First-principles data

BEEF-vdW predicts that Ta5Cu [C2/m] has a volume per atom of 17.5 Å³ per atom.

PET-OMAD-S (machine-learned potential) predicts that CuGeAsTe [R3m] has a volume per atom of 24.4 Å³ per atom.

EAM (force field) gives L12 PdAu3 a volume per atom of 16.4 Å³ per atom.

optB86b-vdW predicts that Zr2TiAu [P4/mmm] has a volume per atom of 19.7 Å³ per atom.

r2SCAN+rVV10 predicts that NaBaAgGeSe4 [I-4] has a volume per atom of 27.2 Å³ per atom.

HISS gives InGa2B2As5 [R3m] (at 1.5 GPa) a volume per atom of 19.4 Å³ per atom.

PBEsol predicts that CaAg2InS4 [I-42m] has a volume per atom of 21.3 Å³ per atom.

r2SCAN gives Zr4InB2S [P-6m2] a volume per atom of 18.2 Å³ per atom.

LDA predicts that ordered ZnS0.4Se0.4Te0.2 [R3m] (+3% biaxial strain in the (10-10) plane) has a volume per atom of 22.3 Å³ per atom.

PET-OMat-S (machine-learned potential) predicts that SrZrCu2 [P4/mmm] has a volume per atom of 21.4 Å³ per atom.

r2SCAN gives ordered Cd0.25Hg0.25Zn0.5Se [Cm] (-2% uniaxial strain along [100]) a volume per atom of 25.6 Å³ per atom.

MACE-MPA-0 (machine-learned potential) predicts that NbPtZn [Cmcm] (remark: doubtful: it relaxed to a cell whose proportions differ from the given one's by over 8%) has a volume per atom of 16.4 Å³ per atom.